Simulation summary

With GGA-PBEsol, we obtain for K2CdGeCl6 (R3) a low-frequency dielectric constant of 20.